Computed values

| crystal | space group | case | experiment | theory | remark | result |
|---|---|---|---|---|---|---|
| CsGaRe2O6 | P4/mmm | N substituting for O (4-fold site), 16.7% N | - | PBEsol | doubtful | spin polarisation in the vicinity of the Fermi level -14.61 %; cell spin magnetic moment 0.546 μ_B |
| In3P2Sb | P3m1 | (11-20) surface, 8.6 Å film | - | PBEsol | - | E_surf 0.5 J/m2 |
| Al2Ga2N3P | I-42m | - | - | PW91 | doubtful: it includes the strain energy of another functional's geometry | formation enthalpy -0.8 eV per atom |
| hafnium tungsten oxide Hf3WO8 | Cmmm | - | - | PBE | doubtful | electronic DOS in a window of about ±0.4 eV centered on the Fermi energy 0.522 states/eV per atom |
| Co-Cu compound CoCu | P-6m2 | - | - | PBEsol | - | electronic DOS in a window of about ±0.2 eV centered on the Fermi energy 1.035 states/eV per atom; avg. Fermi velocity vF 3.121 10⁵ m/s; spin polarisation in the vicinity of the Fermi level -67.29 %; maximum atom-resolved spin moment 1.619 μ_B; G_Hill 75.73 GPa; VRH-averaged elastic modulus E 202.3 GPa |
| Al2Ga2PAs3 | Pm | neutral Al-on-As antisite (site 1 of 3), 32-atom cell, from the pure elements | - | PBEsol | doubtful | defect formation enthalpy ΔHf 3.0 eV |
| lacunar spinel GaMo4Se8 (001) | - | 15.2 Å thin film | - | LDA | - | net magnetization 0.0 Bohr magnetons per atom |
| Cd | I4/mmm | (001) surface, 13.1 Å film | - | r2SCAN | - | mean NN distance 2.964 Å; film thickness (nucleus to nucleus) 11.65 Å; shortest interatomic contact 2.898 Å |
| ullmannite-type PdSbSe (001) | - | 12.6 Å thin film | - | PET-OMat-S (machine-learned potential) | - | E_surf 0.4 J/m2 |
| chalcopyrite AlCuSe2 | - | - | - | PBEsol | - | formation enthalpy -0.6 eV per atom |
| vanadium chromium boride VCrB4 | Immm | - | - | LAK | doubtful: it includes the strain energy of another functional's geometry | formation enthalpy -0.4 eV per atom |
| Cl3Cs2F3Pt | Fmm2 | - | - | r2SCAN | - | formation enthalpy -1.9 eV per atom |
| NbC | F-43m | (110) surface, 5.1 Å film | - | PBE | - | mean NN distance 2.034 Å; film thickness (nucleus to nucleus) 3.543 Å; shortest interatomic contact 2.015 Å |
| C3GeSi3Sn | P3m1 | - | - | GFN1-xTB (tight binding) | - | electronic DOS in a window of about ±0.4 eV centered on the Fermi energy 0.098 states/eV per atom |
| S3Sb2 | C2/m | - | S3Sb2 (phase not stated): formation enthalpy = -33.9 kcal/mol (lilac form; from rhombic S) | rev-vdW-DF2 | - | formation enthalpy -0.3 eV per atom |
| Ge3Si2Sn | P3m1 | neutral tin self-interstitial (Sn_i), 24-atom simulation cell, with respect to the elemental phases | - | PBEsol | - | defect formation enthalpy ΔHf 2.6 eV |
| scandium cobalt carbide Sc3CoC4 | Immm | (100) slab, 6.8 Å thin film | - | PET-OMat-S (machine-learned potential) | - | E_surf 1.6 J/m2 |
| cesium osmium oxide CsOs2O6 | I4_1/amd | neutral vacancy on the cesium sublattice (VCs), 36-atom simulation cell, with respect to the elemental phases | - | r2SCAN | - | defect formation enthalpy ΔHf 4.1 eV |
| copper oxide CuO | P4_2/mmc | nitrogen incorporated on the oxygen sublattice (NO), N doping level: 12.5% | - | LDA | - | electronic DOS in a window of about ±0.4 eV centered on the Fermi energy 0.502 states/eV per atom |
| zinc zirconium titanium oxide Zn2ZrTiO6 | C2/m | - | - | PBE | - | electron effective mass m* 1.24 m_e |
| Ge3N8Si3 | C2 | oxygen incorporated on the nitrogen sublattice (ON) (site 2 of 4), on 1 of 16 sublattice sites | - | PBE | - | cell spin magnetic moment 1 μ_B; maximum atom-resolved spin moment 0.645 μ_B |
| In2SSe | - | antimony incorporated on the selenium sublattice (SbSe) in a sheet, Sb doping level: 25% | - | revTPSS | - | theoretical width of the largest electronic gap close to EF 1.190 eV; theoretical gap between the highest occupied and lowest unoccupied levels 0.000 eV |
| AlInSeTe | - | freestanding sheet | - | HSE06 | - | theoretical band gap 2.1 eV |
| Nb-Al-Ga compound Nb6AlGa | Pm-3 | - | - | MS2 | - | electronic DOS in a window of about ±0.4 eV centered on the Fermi energy 1.232 states/eV per atom |